{"formula": "monoclinic P21/c HfO₂ with 3.12% Mg substitution on the cation sublattice and, on the O sublattice, 1.56% charge-compensating plus 3.12% uncompensated vacancies", "case": "stress-free, Hf₃₁MgO₆₁ SQS supercell, one configuration", "xc": "r2SCAN+rVV10", "remark": "not checked against measurements", "mean static permittivity (at fixed strain)": 17.2, "mean optical permittivity": 4.88, "lowest principal static permittivity (at fixed strain)": 14.4, "middle principal static permittivity (at fixed strain)": 17.9, "highest principal static permittivity (at fixed strain)": 19.5}
{"formula": "a shorted capacitor of polar (Pca21) Hf0.5Zr0.5O2 (001) between Mo(110) electrodes", "case": "8 cation planes thick, ordered alloy, bcc Mo strained to fit the film, abrupt single-domain model, polarization counted from cubic fluorite, with V in place of all the outermost cations and 1/2 O added for each outermost cation at its top interface, at the bottom electrode", "xc": "spin-polarized r2SCAN+rVV10 on geometries relaxed without spin", "remark": "the same calculation in r2SCAN+rVV10 missed its lab check; sensitive to spin; includes any change in the interface's bonding", "change in the electron barrier on polarization switching (pointing away from the electrode minus toward it) [eV]": 0.23}